DFT results

Fdd2 Sr3P4(110) on F-43m AlAs(110) by r²SCAN+rVV10 with HSE06 band edges → ΔE_v (film relative to the substrate) 0.54 eV, ΔE_c (film relative to the substrate) 0.06 eV
P21/m TiS3(001) on I4/mmm Ca4Bi2O(001) by r²SCAN+rVV10 with HSE06 band edges → ΔE_v (film relative to the substrate) -1.34 eV, ΔE_c (film relative to the substrate) -1.17 eV
Zn₂PN₃(100) (Cmc2₁)/Ca₃BN₃(110) (P4/mmm) heterostructure by r²SCAN+rVV10 with HSE06 band edges → ΔE_v (film relative to the substrate) -1.16 eV, ΔE_c (film relative to the substrate) 1.76 eV
NdSe₂(100) (P2₁/c)/Mg₃P₂(100) (Ia3̄) heterostructure by r²SCAN+rVV10 with HSE06 band edges (remark: 4f levels left out) → ΔE_v (film relative to the substrate) -0.18 eV, ΔE_c (film relative to the substrate) -1.96 eV